r²SCAN+rVV10 predicts that LaAgPoS in R-3m, rhombohedral has a principal EFG component Vzz at the La site of 3.00 ×10²¹ V/m², an asymmetry parameter of the electric field gradient at La of 0.00, an unsigned quadrupole coupling constant (QCC) of La of 15.0 MHz, a max. NQR freq. (La) of 3.21 MHz, a principal EFG component Vzz at the Ag site of -0.86 ×10²¹ V/m² and an asymmetry parameter of the electric field gradient at Ag of 0.00.

DFT (r2SCAN) predicts that Mg5PdAu6 in Immm has a DOS at the Fermi level of 0.29 per eV per atom.